Computed values

oxidation of the silicon model compound SiH(SiH3)(OH)–H at the Si–H bond with HO2⁻ in water, 3 further explicit waters, etchant at 1 mol/L, multistep oxidation; ωB97M-V/SMD//B3LYP-D4 (remark: this method missed its lab check; probably too high, as this functional overestimates saddles with a long O-O bond); TS2 free energy relative to the sum of the isolated reactants (H-O forms as Si-H and O-O break with H transfer, T = 25 °C): 52.8 kJ mol⁻¹
cleavage of the Sc–O bond by H3PO4 in water for the Sc(OH)2(H2O)-OSc(OH)2(H2O) cluster model of Sc2O3, 3 further explicit waters, etchant at 1 mol/L, a path on which the metal first binds the new group; r2SCAN-D4/SMD//B3LYP-D4 (remark: this method missed its lab check; includes the metal's uptake of water; the metal may hold too few waters; forms with a further bridge, which can be much lower, were left out); ΔG‡ of the second TS (Sc–O scission with H transfer, 25 °C) measured from the separated reactants: -119.7 kJ mol⁻¹
Si–N bond cleavage in Si(CH3)2(NH2)-NHSiH3 (a cluster model of SiCN) by aqueous F⁻ in the presence of NH4⁺, 3 further explicit waters, etchant at 1 mol/L, its parts already together, associative path; r2SCAN-D4/SMD//B3LYP-D4 (remark: this method missed its lab check; in ωB97M-V/SMD it lies below a neighboring minimum, so is no barrier from that side); free energy of the second transition state (Si–N bond breaking) relative to the isolated reactants at 25 °C: 37.7 kJ mol⁻¹
the aqueous cleavage of the Si-N bond of SiF3-NHSiH3 (a cluster model of silicon nitride) by HF, 2 further explicit waters, etchant at 1 mol/L, associative path; DLPNO-CCSD(T)/CBS//B3LYP-D4 plus ωB97M-V/SMD solvation (remark: this method missed its lab check; in ωB97M-V/SMD it lies below a neighboring minimum, so is no barrier from that side); G_rel of the 2nd TS (H transfer, 25 °C, reference: reactants at infinite separation): 19.0 kJ mol⁻¹
the aqueous oxidation of the Ge-Si bond of Ge(OH)3-SiH3 (a cluster model of SiGe) by H2O2 with HF, 3 further explicit waters, etchant at 1 mol/L, its parts already together, multistep oxidation; LC-ωPBE-D3(BJ)/SMD//B3LYP-D4 (remark: this method missed its lab check; no saddle was found, so a constrained structure stands in for it); free energy of the second transition state (Ge–Si bond breaking) relative to the isolated reactants at 25 °C: 42.1 kJ mol⁻¹
cleavage of the Zr-O bond in Zr(OH)3-OSi(OH)3 (a model cluster for Zr silicate) by aqueous HCl, 3 further explicit waters, etchant at 1 mol/L, its parts already together, a path on which the metal first binds the new group; LC-ωPBE-D3(BJ)/SMD//B3LYP-D4 (remark: this method missed its lab check; includes the metal's uptake of water; the metal may hold too few waters; forms with a further bridge, which can be much lower, were left out); free energy at 25 °C of the second activated complex (2 hydrogen transfers) relative to the sum of the individual reactant free energies: -34.3 kJ mol⁻¹
Si–Si bond-breaking reaction between OH⁻ and Si(OH)3-Si(SiH3)(GeH3)2, a cluster model for SiGe, in water, 3 further explicit waters, etchant at 1 mol/L, associative path; ωB97M-V/C-PCM//B3LYP-D4 (remark: this method missed its lab check; in ωB97M-V/SMD it lies below a neighboring minimum, so is no barrier from that side); Gibbs free energy of TS2 (Si–Si bond cleavage) relative to the separated reactants at 25 °C: -5.0 kJ mol⁻¹
rupture of the Si–N linkage of Si(NH2)2(OH)-NH2, a molecular model of silicon nitride, by HF together with H3PO4 in aqueous medium, 3 further explicit waters, etchant at 1 mol/L, its parts already together, associative path; PBE0-D3(BJ)/SMD//B3LYP-D4 (remark: this method missed its lab check; in ωB97M-V/SMD it lies below a neighboring minimum, so is no barrier from that side); free energy at 25 °C of the second activated complex (2 hydrogen transfers) relative to the sum of the individual reactant free energies: -41.5 kJ mol⁻¹; Gibbs free energy of TS3 (H transfer) relative to the separated reactants at 25 °C: -85.5 kJ mol⁻¹; ΔG(TS5) vs. separated reactants (2 H transfers, 25 °C): -106.2 kJ mol⁻¹
aqueous oxidation of the Si-Si bond of SiF3-SiH2PH2 (a cluster model of phosphorus-doped silicon) by H2O2, 3 further explicit waters, etchant at 1 mol/L, multistep oxidation; ωB97M-V/C-PCM//B3LYP-D4 (remark: this method missed its lab check; in ωB97M-V/SMD it lies below a neighboring minimum, so is no barrier from that side); G_rel of the 2nd TS (H transfer, 25 °C, reference: reactants at infinite separation): 35.4 kJ mol⁻¹
oxidation of the Ge–Si bond in the SiGe cluster model GeH2F-SiH3 by HO2⁻ in water, 3 further explicit waters, etchant at 1 mol/L, multistep oxidation; PBE0-D3(BJ)/SMD//B3LYP-D4 (remark: this method missed its lab check; the vibrations don't confirm a saddle); Gibbs energy of the second transition state relative to the separated reactants (Si-O forms and Ge-O breaks, 25 °C): 23.3 kJ/mol
aqueous oxidation of the Si-C bond of Si(OH)2F-CH3 (a cluster model of a low-k organosilicate) by HO2⁻, 3 further explicit waters, etchant at 1 mol/L, multistep oxidation; ωB97M-V/C-PCM//B3LYP-D4 (remark: this method missed its lab check; probably too high, as this functional overestimates saddles with a long O-O bond); relative Gibbs free energy of transition state 2 vs. separated reactants, C–O bond forming, Si–C and O–O bonds breaking and H transfer, at 25 °C: 109.1 kJ mol⁻¹
hydrolysis of the Si–O bond in Si(OH)3-OAl(OH)2(H2O) (aluminum silicate cluster model) by water in aqueous solution, 3 further explicit waters, in pure water, associative path; LC-ωPBE-D3(BJ)/SMD//B3LYP-D4 (remark: this method missed its lab check; includes the metal's uptake of water; the metal may hold too few waters; forms with a further bridge, which can be much lower, were left out); G_rel of the 2nd TS (H transfer, 25 °C, reference: reactants at infinite separation): 50.6 kJ mol⁻¹
wet-chemical scission of the organosilicate low-k model compound Si(CH3)2(OH)–OSi(OH)3 at its Si–O bond by HF combined with H3PO4 in aqueous medium, 3 further explicit waters, etchant at 1 mol/L, its parts already together, associative path; r2SCAN-D4/SMD//B3LYP-D4 (remark: this method missed its lab check; in ωB97M-V/SMD it lies below a neighboring minimum, so is no barrier from that side); G_rel of the 2nd TS (H transfer, 25 °C, reference: reactants at infinite separation): 57.7 kJ mol⁻¹; ΔG‡ for Si-O cleavage with H transfer via TS3 measured from the separated reactants at 25 °C: 59.5 kJ mol⁻¹
the aqueous cleavage of the Si-Si bond of SiH(SiH3)2-SiH3 (a cluster model of silicon) by HF2⁻, 1 further explicit water, etchant at 1 mol/L, associative path; ωB97M-V/C-PCM//B3LYP-D4 (remark: this method missed its lab check; no saddle was found, so a constrained structure stands in for it; with so few waters the separated reactants lie too high, so the etchant seems too reactive); Gibbs free energy of TS2 (Si–Si bond cleavage) relative to the separated reactants at 25 °C: 114.3 kJ mol⁻¹
breaking of the Si–O bond (Si(OH)2-O in ring Si(OH)2O(SiH2O)3, cluster model of SiO2) by H3PO4 and H3O⁺ in aqueous solution, 3 further explicit waters, etchant at 1 mol/L, its parts already together, associative path; ωB97M-V/SMD//B3LYP-D4 (remark: this method missed its lab check; in ωB97M-V/SMD it lies below a neighboring minimum, so is no barrier from that side); G_rel of the 2nd TS (H transfer, 25 °C, reference: reactants at infinite separation): 61.7 kJ mol⁻¹
the aqueous cleavage of the Si-O bond of Si(OH)2F-OSiH3 (a cluster model of SiO2) by OH⁻, 6 further explicit waters, etchant at 1 mol/L, associative path; r2SCAN-D4/SMD//B3LYP-D4 (remark: this method missed its lab check; in ωB97M-V/SMD it lies below a neighboring minimum, so is no barrier from that side); G_rel of the 2nd TS (H transfer, 25 °C, reference: reactants at infinite separation): 13.0 kJ mol⁻¹; relative free energy of TS3 (2 H transfers, 25 °C, isolated reactants = 0): 9.1 kJ mol⁻¹
aqueous cleavage of the Si-Si bond of SiH(OH)-Si on an edge of a ten-atom cage cut from silicon and capped with H, as on a (100) face (a cluster model of silicon) by acid hydrolysis with H3O⁺, 3 further explicit waters, etchant at 1 mol/L, direct path with no adduct; PBE0-D3(BJ)/SMD//B3LYP-D4 (remark: this method missed its lab check; in ωB97M-V/SMD it lies below a neighboring minimum, so is no barrier from that side; probably too high, as the hydronium must stay beside the bond); free energy at 25 °C of the second activated complex (2 hydrogen transfers) relative to the sum of the individual reactant free energies: 115.5 kJ mol⁻¹
the aqueous oxidation of the Zn-Te bond of Zn(OH)(H2O)2-TeH (a cluster model of ZnTe) by Br2, 3 further explicit waters, etchant at 1 mol/L, multistep oxidation; ωB97M-V/SMD//B3LYP-D4 (remark: this method missed its lab check; no saddle was found, so a constrained structure stands in for it; in ωB97M-V/SMD it lies below a neighboring minimum, so is no barrier from that side; includes the metal's uptake of water; the metal may hold too few waters); Gibbs free energy of TS2 (Br–Br bond cleavage) relative to the separated reactants at 25 °C: -86.4 kJ mol⁻¹; Gibbs energy ΔG of transition state 3 (tellurium–bromine bond formation) at 25 °C with respect to the reactants at infinite separation: -125.3 kJ mol⁻¹
NH3-induced Si–Si bond breaking in the water-solvated silicon model cluster SiH3-SiH3, 3 further explicit waters, etchant at 1 mol/L, direct path with no adduct; LC-ωPBE-D3(BJ)/SMD//B3LYP-D4 (remark: this method missed its lab check; no saddle was found, so a constrained structure stands in for it); free energy of the second transition state (formation of the Si–O bond) relative to the isolated reactants at 25 °C: 154.1 kJ mol⁻¹
the aqueous cleavage of the Si-O bond of Si(OH)3-OC2H5 (a cluster model of deposited SiO2) by HF, 3 further explicit waters, etchant at 1 mol/L, associative path; ωB97M-V/C-PCM//B3LYP-D4 (remark: this method missed its lab check; in ωB97M-V/SMD it lies below a neighboring minimum, so is no barrier from that side); free energy at 25 °C of the second activated complex (2 hydrogen transfers) relative to the sum of the individual reactant free energies: 52.5 kJ mol⁻¹